Calculated properties

1. Cu2CdGeSe2S2 in P1: LAK (remark: doubtful: it includes the strain energy of another functional's geometry) ΔH_mix relative to Cu2CdGeSe4 (I-4) and Cu2CdGeS4 (I-4) 5.218 meV per atom
2. Cu2CdGeSe3S in P1: r²SCANh ΔH_mix relative to Cu2CdGeSe4 (I-4) and Cu2CdGeS4 (I-4) 3.121 meV per atom